At the DD-RSH-CAM level, a Cd-on-Zr substitution (Cd<sub>Zr</sub>) in HfZrO<sub>4</sub> (HZO) (P-1) (alloy with ordered site occupancies) shows an ε(+/0) − E<sub>v</sub> of 1.82 eV, an E<sub>c</sub> − ε(+/0) of 4.71 eV, an ε(0/2−) − E<sub>v</sub> of 1.97 eV and an E<sub>c</sub> − ε(0/2−) of 4.56 eV.
At the r2SCAN level, a C–C defect pair (C<sub>O</sub>–C<sub>O</sub>) in polar orthorhombic hafnium dioxide (Pca2<sub>1</sub>) (charge -1, at a 4-fold site of O, C1 symmetry, local vibrational mode: the 2nd highest of 2, an asymmetric Hf-C-Hf stretch) (remark: its lab check passed, but had no case like this; may lie within the host's longitudinal optical band) shows a ¹²C→¹³C isotope shift of the harmonic frequency with both defect C atoms substituted of -23.6 1/cm and a harmonic wavenumber shift Δν for ¹⁸O-for-¹⁶O substitution at a neighboring oxygen atom of -3.0 1/cm.
According to B3LYP-D4/C-PCM, the second transition state in the aqueous cleavage of the Si-Si bond of SiH2(SiH3)-SiH3 (a cluster model of silicon) by HF (2 further explicit waters, etchant at 1 mol/L, associative path; at this point: Si-Si breaks and H transfer) has an internuclear distance of the scissile Si–Si bond to the leaving group of 2.739 Å and an imaginary frequency magnitude of 102 1/cm.
At the r2SCAN+rVV10 level, the reaction O-SiH2(NHtBu)* + O → O-SiH(NHtBu)* + OH (hydrogen abstraction by a radical; following O-H* + SiH2(NHtBu)2 → O-SiH2(NHtBu)* + tBuNH2; the grafted Si is bonded to one O of the surface) on (101) face of α-cristobalite (SiO<sub>2</sub>) bearing 4.9 single silanols (≡Si–OH) per square nanometre (in-plane supercell area of 1.63 nm²) shows a change in slab dipole per cell along the outward normal from before to after the step, once any volatile product has left of -0.04 e Å.
At the r2SCAN level, hexagonal Hf (hafnium) (P6<sub>3</sub>/mmc) (pure shear stress on the (10-10) plane in the [-12-10] direction) (remark: this method missed its lab check) shows an ideal shear strength (first maximum of the true stress) of 5.11 GPa and a normalized ideal shear strength τ<sub>max</sub>/G of 0.082.
At the RPBE level, Ta-vacancy-assisted migration of Ta-site Ag in θ-tantalum mononitride (path: the lowest for long-range travel within one plane) (remark: not checked against measurements) shows a lowest principal value of the elastic dipole difference, saddle point minus orientation-averaged ground state (positive = expansive) of -4.8 eV, an intermediate principal component of the activation elastic dipole, saddle point minus orientation-averaged ground state (positive if it expands the crystal) of -2.8 eV and a largest eigenvalue of ΔP<sub>ij</sub> = P<sub>ij</sub>(saddle) − ⟨P<sub>ij</sub>(ground state)⟩ averaged over orientations (positive for lattice expansion) of 9.8 eV.
According to optB88-vdW on rev-vdW-DF2 geometries, an ordered monolayer of the alcohol C10H5F17O (R-OH → RO* + ½ H2, R = 1H,1H,2H,2H-perfluorodecyl) on bare Ag(111) surface (Γ = 2.78 molecules nm⁻², 1/cell) (remark: this kind of calculation missed its lab check; such changes were mostly too negative; noisy by about 0.05 eV) has a ΔΦ of -0.08 eV.
According to TASK, V_O near the interface of orthorhombic Hf<sub>0.5</sub>Zr<sub>0.5</sub>O<sub>2</sub> with its (100) face on amorphous Al<sub>2</sub>O<sub>3</sub> (interface 1 + 2.1 Å into o-Hf<sub>0.5</sub>Zr<sub>0.5</sub>O<sub>2</sub>, 2 hafnium + 1 zirconium neighbours) (remark: one site in one model; the same calculation in HSE06 missed its lab check) has an effective correlation energy U_eff at charge state +1 of 0.33 eV, an effective correlation energy U_eff at charge state 0 of 0.91 eV and an effective correlation energy U_eff at charge state -1 of -0.30 eV.
According to DD-PBE0 on HSE06 geometries, a N–Sn defect pair (N<sub>O</sub>–Sn<sub>In</sub>) in bixbyite indium sesquioxide (Ia-3) (charge +1, spin 1/2, on the In site with 6 O at a mean 2.18 Å, about C1 symmetry, nucleus: N with 1 Sn at 2.12 Å and 3 In at 2.17 to 2.51 Å, part of the defect and with the most spin) has an isotropic ¹⁴N hfcc of 23.7 MHz, a dipolar hyperfine coupling T of ¹⁴N (A∥ = A<sub>iso</sub> + 2T) of 36.7 MHz, a ¹⁴N quadrupole coupling constant e²qQ/h of 5.01 MHz and a spin density integrated over the atom's Voronoi cell of 0.830 electrons.
At the PBEsol level, Ruddlesden-Popper-type Ba<sub>5</sub>Ti<sub>4</sub>O<sub>13</sub> (stress-free, space group Fmm2, the ideal Ruddlesden-Popper cell's axes a ≤ b) (remark: the same calculation in r2SCAN+rVV10 missed its lab check; the cell is polar, so this may be a frozen ferroelectric's response) shows an a-axis soft-mode frequency of 158 1/cm, a soft-mode frequency (E ∥ b) of 158 1/cm, a soft-mode frequency (E ∥ c) of 100 1/cm, a soft-mode fraction of the ionic dielectric tensor component ε<sub>ion</sub>,aa of 0.31, a b-axis soft-mode contribution normalized to the b-axis ionic dielectric constant of 0.31 and a soft-mode fraction of the ionic dielectric constant along c of 0.15.
According to optB88-vdW//rev-vdW-DF2, the loss of one I atom from adsorbed SiHI<sub>3</sub> to the Co/Si-terminated CoSi<sub>2</sub>(110) surface, leaving SiHI<sub>2</sub>* and I* (remark: the same calculation in rev-vdW-DF2 missed its lab check; an earlier saddle may be higher; it probably has a faster way to split; no saddle, and the path may rise further) has an activation energy along the proposed path, from the adsorbed reactant of 0.21 eV and a peak energy of the proposed reaction pathway with respect to the gaseous reactant of -0.94 eV.
At the PBEsol ΔSCF on r2SCAN geometries level, a Ge–vacancy defect pair (Ge<sub>La</sub>–Va<sub>O</sub>) in hexagonal lanthanum(III) oxide (P-3m1) (charge +1, on the O site with 4 La at 2.37 to 2.45 Å, atom: O with 1 Ge at 1.92 Å and 3 La at 2.37 to 2.41 Å, 1.9 Å from the defect) (remark: such values missed their lab check) shows a ΔE<sub>B</sub>(O 1s) relative to the same site in the perfect lattice of 0.63 eV and an O 1s core-level binding energy shift relative to the average over O sites in the perfect crystal of 0.76 eV.
At the r2SCAN on HSE06 geometries level, Ca on Zr's site next to Ta on Zr's site in monoclinic ZrO2 (P21/c) (charge -2, spin 1/2, about C1 symmetry, nucleus: Zr with 7 O at 1.98 to 2.34 Å, 3.9 Å from the atom with the most spin) (remark: hardly checked against measurements for such a metal; the isotropic part lacks core polarization; in a test radical the isotropic part was over 25% off the all-electron value) shows a ⁹¹Zr dipolar hyperfine term T (A∥ = a<sub>iso</sub> + 2T) of 1.50 MHz.
At the r2SCAN with HSE06 band edges level, Ce on Li's site in ferroelectric LiTaO3 (R3c) (remark: such peaks were too low in GaN; not checked against measurements) shows an E<sub>em</sub> (radiative h⁺ capture, initial charge +2) of 2.27 eV.
According to r2SCAN, near-interface O interstitial in HfO<sub>2</sub>/Si(001) (0.9 Å into the Si from interface 2, the lower (001) face of Si against HfO2, bonded to 2 Si at charge 0, bonded to 2 Si at charge -2, Fermi level at the VBM of Si, against O2 molecules) (remark: one site in one model; its rebonding leaves an atom further out short of a bond; not checked against measurements) has a ΔH<sub>f</sub> (q = -1) of -0.50 eV.
At the r2SCAN+rVV10 with HSE06 band edges level, P in an interstitial position (P<sub>i</sub>) in cristobalite-like germanium diselenide (I-42d) (growth conditions chosen to minimise the dopant's formation energy, P chemical potential 0 eV referenced to the element) (remark: a lower state may be missing; the guest may have taken a host atom's site; not checked against measurements) shows a defect formation energy at the valence band maximum (q = +1) of 0.93 eV.
According to rev-vdW-DF2, RhCl(CO)<sub>2</sub> on the (100) surface of rhodium (remark: this method missed its lab check; some starts fell apart, so it may be short-lived) has an adsorption energy (negative values indicate binding) of -4.02 eV and a reaction energy of formation from solid rhodium and the gases CH<sub>4</sub>, H<sub>2</sub>O, HCl and H<sub>2</sub> of 1.02 eV.
According to RPBE//rev-vdW-DF2, the reaction CH3OH* → CH3O* + H* on Ir(100) has an energy barrier for the surface reaction from the adsorbed initial state of 0.68 eV and a transition-state energy relative to the gas-phase reactant of 0.55 eV.
According to DD-RSH-CAM, a Cu-on-Si substitution (Cu<sub>Si</sub>) in tetragonal ZrSiO<sub>4</sub> (zirconium orthosilicate) (I4<sub>1</sub>/amd) has a nearest-neighbour Cu–O distance, charge state -2 of 1.86 Å, an off-centre displacement of the Cu atom at charge -2 of 0.03 Å, a nearest-neighbour Cu–O distance, charge state -3 of 1.90 Å and an off-centre displacement of the Cu atom at charge -3 of 0.05 Å.
According to r2SCAN+rVV10, Bi_4 cluster on Ru(0001) fully covered with H occupying the fcc hollow sites (lowest-energy geometry found, no chemical reaction with the support) (remark: this method missed its lab check) has a binding energy per atom relative to free atoms (positive = bound) of 2.80 eV and a dissociation energy into adsorbed 2-atom and 2-atom clusters of -0.49 eV.
At the PBEsol level, Cl substituting for Si at the coincidence interface of C54 TiSi2(001) with N-terminated TiN(111) (one solute atom per 1.38 nm², matched at 7:19 surface cells, rotated by 4.2°, TiN strained by -3.1% and -3.6%, with a the shortest axis and c the longest) (remark: the same calculation in r2SCAN missed its lab check; an idealized interface, with no sites tried inside the TiN; may depend strongly on the coverage; the conductor would break within itself first; the fracture surfaces are metastable) shows a solute-induced change in the work of separation per solute atom in the Rice-Wang model, solute on the TiSi<sub>2</sub> side after fracture (negative = embrittling) of -2.54 eV.
At the r2SCAN level, cubic ZrN (zirconium mononitride) (Fm-3m) (under [110] uniaxial tensile stress) (remark: past the first instability in r2SCAN) shows a relative change in volume ΔV/V<sub>0</sub> under 22.5% tensile strain of 11.5 %, a relative change in volume ΔV/V<sub>0</sub> under 25% tensile strain of 12.7 %, a relative change in volume ΔV/V<sub>0</sub> under 27.5% tensile strain of 14.1 %, a relative change in volume ΔV/V<sub>0</sub> under 30% tensile strain of 15.8 %, a relative change in volume ΔV/V<sub>0</sub> under 32.5% tensile strain of 17.7 % and a relative change in volume ΔV/V<sub>0</sub> under 35% tensile strain of 19.8 %.
According to PBEsol, migration of the complex of substitutional Cl and a vacancy on Al sites along the Σ3 (112) symmetric tilt grain boundary about [1-10] in CsCl-structured NiAl (remark: not checked against measurements; the defect's lowest form includes an antisite, and might come apart; a path might leave an antisite behind; a lower path may exist) has a migration energy along [1-10] of 2.26 eV, a migration energy along [11-1] of 2.45 eV, a lowest-direction migration energy relative to bulk of 0.34 eV and a migration barrier in the easiest direction minus the bulk's, plus the segregation energy of -0.89 eV.
According to ωB97M-V/SMD//B3LYP-D4, the aqueous reaction SiF<sub>3</sub>-NHSiH<sub>3</sub> + HF<sub>2</sub>⁻ (Si–N scission, SiN_x cluster model) (1 M etchant, 4 more waters treated explicitly, associative channel) (remark: this method missed its lab check; in ωB97M-V/SMD it lies below a neighboring minimum, so is no barrier from that side) has a ΔG at 25 °C from the separated reactants to the first transition state (Si–F bond formation with hydrogen transfer) of 23.1 kJ/mol, a relative free energy of the second transition structure (H transfer) at 25 °C, with the sum of the isolated reactants set to zero of -6.7 kJ/mol and a TS3 free energy referenced to the free reactants (Si-O bond making, 25 °C) of -11.4 kJ/mol.